Calculated properties

Q: What does DFT-HSE06 give for Li and Ta co-doped wurtzite AlN (4.17% and 4.17% of cation sites, respectively) (unstressed, disorder represented by a single Al44Li2Ta2N48 quasirandom cell) (remark: this method missed its lab check)?
A: The computed E_gap (counting any defect levels) is 3.78 eV.

Task: estimate the HSE06 on r2SCAN+rVV10 geometries result for vacancy-compensated Al-doped Pca2₁ Hf0.5Zr0.5O2, Al on 6.25% of cation sites and vacancies on 1.56% of O sites ((111) film, -2% epitaxial strain, one Hf15Zr15Al2O63 SQS supercell) (remark: not checked against measurements; the polar phase is strongly distorted).
Answer: computed E_gap (counting any defect levels) 5.26 eV